Task: estimate the r²SCAN result for orthorhombic Zr3S (Cmcm, no. 63).
Answer: Fermi-level density of states 0.50 per eV per atom

Q: What does r²SCAN give for cubic TiCoRuZn (F-43m, no. 216)?
A: The Fermi-level density of states is 0.90 per eV per atom.

Q: What does r²SCAN give for tetragonal La2Pd3GaAl4 (P-4m2, no. 115)?
A: The Fermi-level density of states is 0.61 per eV per atom.

Task: estimate the r²SCAN result for Ti6CoIn2 (P-62m).
Answer: Fermi-level density of states 1.12 per eV per atom

Task: estimate the r2SCAN+U result for tetragonal Ba2YTi3O8 (P4/mmm, no. 123).
Answer: Fermi-level density of states 0.23 per eV per atom

Q: What does r²SCAN give for TlMo6Se8 (R-3)?
A: The Fermi-level density of states is 0.59 per eV per atom.

Task: estimate the r²SCAN result for tetragonal Zr2In3 (P4/m, no. 83).
Answer: Fermi-level density of states 0.51 per eV per atom

Task: estimate the r²SCAN result for trigonal HfZr3Sb4 (P3m1, no. 156).
Answer: Fermi-level density of states 0.40 per eV per atom

Q: What does r²SCAN give for orthorhombic MoNiP (Pnma, no. 62)?
A: The Fermi-level density of states is 0.70 per eV per atom.

Q: What does r²SCAN give for tetragonal HfNbCu (P4/nmm, no. 129)?
A: The Fermi-level density of states is 0.77 per eV per atom.

Task: estimate the r²SCAN result for cubic Sc7Bi (Fm-3m, no. 225).
Answer: Fermi-level density of states 1.02 per eV per atom

Task: estimate the r²SCAN result for Rh4Ir3Cu (C2/m).
Answer: Fermi-level density of states 0.76 per eV per atom

Task: estimate the r²SCAN result for tetragonal SrCu2Ge2 (I4/mmm, no. 139).
Answer: Fermi-level density of states 0.31 per eV per atom

Q: What does r²SCAN give for TiMnPd4 (C2/m)?
A: The Fermi-level density of states is 0.47 per eV per atom.

Q: What does r2SCAN+rVV10 give for monoclinic AuGe2Se2 (C2/m, no. 12)?
A: The Fermi-level density of states is 0.23 per eV per atom.

Task: estimate the r²SCAN result for orthorhombic ScRh3O6 (Cmmm, no. 65).
Answer: Fermi-level density of states 0.36 per eV per atom